Calculated properties

## MoSiC2 (11-20) (R3m, no. 160), 9.3 Å thick
DFT-PBE results
WF: 4.58 eV

## MoCrSi2 (0 0 1) (P21, no. 4), 9.4 Å thick
RPBE results
remark: doubtful: it includes the strain energy of another functional's geometry
surface formation energy: 2.14 J/m^2

## RuCoGa2 (P4/mmm)
MACE-MPA-0 (machine-learned potential) results
atomic volume: 13.1 A^3/atom

## V2C (vanadium hemicarbide) (P-3m1, no. 164)
DFT (LDA) results
calculated band gap: 0.00 eV
observed: VC0.5 (alloy, orthorhombic, Pbcn): band gap 0 eV (a metal, no gap)

## AgP2BiSe6, freestanding sheet
DFT-PBE results
remark: doubtful
CBM depth below vacuum: 4.28 eV

## Pt2Ni3 (1 0 0) (C2/m, no. 12), 7.5 Å thick
DFT-PBE results
avg. NN distance rNN: 2.557 Å
vertical distance between the film's topmost and bottommost nuclei: 6.476 Å
shortest interatomic distance: 2.534 Å

## Cs5AgSe2S (Cm, no. 8)
DFT-PBE results
effective mass of electrons: 0.33 m0

## scheelite-type SrMoO4 (I41/a), (001) surface, 6.1 Å film
PBE0@PBE results
calculated min. direct gap: 6.392 eV

## δ-NbNi3 (1 0 0), 6.3 Å thick
DFT-PBEsol results
surface formation energy: 2.43 J/m^2

## spinel magnesium gallium oxide, Bi on the Mg site (BiMg), substituted fraction x = 1/4
vdW-DF-cx results
energy of substitution: 6.78 eV

## Ca3MgF8 (Pm-3m, no. 221)
HSE06@PBE results
calculated band gap: 8.71 eV

## TaW2Si6 (C2/m, no. 12), neutral Si vacancy (VSi) (next to 5 Si and 5 W), pure-element reservoirs, 27-atom supercell
r2SCAN+SOC results
remark: doubtful: it includes the strain energy of another functional's geometry
formation energy: 2.71 eV